HSE06 predicts that P on Mg's site in MgZn7Se8 (F-43m) (an ordered alloy) has a distance from the P atom to its nearest neighbour, Se (charge 0) of 2.47 Å, a displacement of the P atom from the lattice site (charge 0) of 0.90 Å, a distance from the P atom to its nearest neighbour, Zn (charge -1) of 2.40 Å and a displacement of the P atom from the lattice site (charge -1) of 0.85 Å.
HSE06 predicts that the P_{i} defect in cristobalite-like germanium diselenide (I-42d, #122) has a distance from the P atom to its nearest neighbour, Se (charge +3) of 2.42 Å.